With WC, we obtain for 4Hb-TaS₂ a density of states within about 0.4 eV of the Fermi level of 0.524 states/eV per atom.

With TM, we obtain for HfPdZn2 (space group F-43m) a density of states within about 0.2 eV of the Fermi level of 0.391 states/eV per atom and a mean Fermi velocity of 4.750 10⁵ m/s.